Computed values

r2SCAN+rVV10 shifted to the HSE06 gap predicts that V2O4(SO4) [Pnma] has an index of refraction along a at a wavelength of 589 nm of 2.30, a refractive index for 589 nm light polarised parallel to the b-axis of 2.21 and a refractive index along the c axis at 589 nm of 2.24.

r2SCAN shifted to the HSE06 gap predicts that Ba7Nb(BO3)6 [R-3] has a n_o(589 nm) of 1.78 and a refractive index along the c axis at 589 nm of 1.79.

r2SCAN+rVV10 shifted to the HSE06 gap predicts that Bi3Se2S2Cl [C2/m] has a refractive index along c* at a wavelength of 589 nm of 3.97, an index of refraction along a at a wavelength of 589 nm of 4.35 and a refractive index for 589 nm light polarised parallel to the b-axis of 4.61.

r2SCAN+rVV10 shifted to the HSE06 gap predicts that C7H7ClCuN [P21/c] has a refractive index along the c axis at 589 nm of 1.84, a refractive index for 589 nm light polarised parallel to the b-axis of 1.91 and a RI (589 nm, ⊥ bc plane) of 2.10.

r2SCAN+rVV10 shifted to the HSE06 gap predicts that NaBa2AlP3 [C2/m] has a refractive index for 589 nm light polarised parallel to the b-axis of 3.09, a 589 nm refractive index along an indicatrix axis inclined at 23° to a of 3.21 and a principal refractive index at 589 nm (axis inclined 41° to c) of 3.31.

r2SCAN shifted to the HSE06 gap predicts that Sr4Zr3O10 [Pbca] has an index of refraction along a at a wavelength of 589 nm of 1.99, a refractive index for 589 nm light polarised parallel to the b-axis of 1.97 and a refractive index along the c axis at 589 nm of 1.99.

r2SCAN+rVV10 shifted to the HSE06 gap gives Tl3GeF7 [Cm] a RI (589 nm, ⊥ bc plane) of 1.77, a refractive index for 589 nm light polarised parallel to the b-axis of 1.82 and a refractive index along the c axis at 589 nm of 1.85.

r2SCAN+U shifted to the HSE06 gap gives U6O11 [Cm] a principal refractive index at 589 nm (axis inclined 31° to c) of 1.72, a refractive index for 589 nm light polarised parallel to the b-axis of 2.18 and a 589 nm refractive index along an indicatrix axis inclined at 11° to a of 2.39.

r2SCAN+rVV10 shifted to the HSE06 gap predicts that GaNb4Te8 [R3m] has a n_o(589 nm) of 3.33 and a refractive index along the c axis at 589 nm of 3.44.

r2SCAN+U shifted to the HSE06 gap predicts that CsMnPO3F3 [C2221] has an index of refraction along a at a wavelength of 589 nm of 1.65, a refractive index for 589 nm light polarised parallel to the b-axis of 1.61 and a refractive index along the c axis at 589 nm of 1.61.

r2SCAN+rVV10 shifted to the HSE06 gap gives MnScInSe3 [P21/m] a principal refractive index at 589 nm (axis inclined 4° to c) of 3.35, a refractive index n for 589 nm light polarised nearly normal to the b–c plane of 3.44 and a refractive index for 589 nm light polarised parallel to the b-axis of 3.44.

r2SCAN shifted to the HSE06 gap gives Tl2SnF4 [P21/m] a principal refractive index at 589 nm (axis inclined 53° to c) of 2.00, a 589 nm refractive index along an indicatrix axis inclined at 28° to a of 2.05 and a refractive index for 589 nm light polarised parallel to the b-axis of 2.16.

r2SCAN+rVV10 shifted to the HSE06 gap predicts that LiPtCl4 [C2/c] has a 589 nm refractive index along an indicatrix axis inclined at 23° to a of 2.25, a principal refractive index at 589 nm (axis inclined 19° to c) of 2.27 and a refractive index for 589 nm light polarised parallel to the b-axis of 4.79.

r2SCAN+rVV10 shifted to the HSE06 gap gives HgAl2Po4 [I-4] a n_o(589 nm) of 4.28 and a refractive index along the c axis at 589 nm of 4.29.

r2SCAN+rVV10 shifted to the HSE06 gap predicts that CrAt3 [R-3] has a n_o(589 nm) of 3.15 and a refractive index along the c axis at 589 nm of 2.84.

r2SCAN+rVV10 shifted to the HSE06 gap predicts that NH4Sm(C2O4)(SO4)·H2O [P21/c] has a 589 nm refractive index along an indicatrix axis inclined at 3° to a of 1.65, a refractive index for 589 nm light polarised parallel to the b-axis of 1.65 and a refractive index (589 nm, nearly ⊥ ab plane) of 1.68.